Computed values

When the reaction B(C2H5)3(g) → B(C2H5)2* + C2H5* (dissociative adsorption; B(C2H5)2 goes to the N atom and C2H5 to the Al atom) at two bonded surface atoms (bare Al and bare N) on clean AlN(10-10) (1.23 nm² cell) is calculated with r2SCAN+rVV10, the saddle-point distance R(B···N) of the bond formed in the reaction is 1.58 angstrom, the saddle-point distance R(C···Al) of the bond formed in the reaction is 2.11 angstrom and the TS bond length of the scissile B-C bond is 2.01 angstrom.